Calculated properties

Formula, Functional, Areal energy density of the interface [J m⁻²]
Ta2AlC on AlGaN2(0001), r2SCAN, -1.74
TaC on an InAlAs2(001) substrate, r2SCAN, 1.32
RhGe on an AlN(0001) substrate, r2SCAN, 2.04
ZrRh3 on a GaP(110) substrate, r2SCAN, -0.25